First-principles data

- HF/H3PO4 attack on the Si–N bond of Si(OSiH3)2(NH2)–NHSiH3 (SiON cluster model) in water, explicit solvation by 3 extra waters, 1 molar etchant in preassociated form, associative channel: ωB97M-V/C-PCM//B3LYP-D4 (remark: this method missed its lab check; in ωB97M-V/SMD it lies below a neighboring minimum, so is no barrier from that side) Gibbs energy of the sixth transition state relative to the separated reactants (H transfer, 25 °C) -37.4 kJ/mol
- Si–N bond cleavage in the silicon nitride cluster model Si(NH2)(OH)2-NHSiH3 by HF with H3PO4 in aqueous solution, explicit solvation by 3 extra waters, 1 molar etchant in preassociated form, associative channel: LC-ωPBE-D3(BJ)/SMD//B3LYP-D4 (remark: this method missed its lab check; no saddle was found, so a constrained structure stands in for it) Gibbs energy of the sixth transition state relative to the separated reactants (Si-N breaks, 25 °C) -31.0 kJ/mol
- the aqueous cleavage of the Ge-O bond of Ge(OH)3-OGe(OH)3 (a cluster model of GeO2) by oxalic acid, 3 further explicit waters, etchant at 1 mol/L, associative path: r2SCAN-D4/SMD//B3LYP-D4 (remark: this method missed its lab check; the vibrations don't confirm a saddle) Gibbs energy of the sixth transition state relative to the separated reactants (Ge-O breaks, 25 °C) 20.7 kJ/mol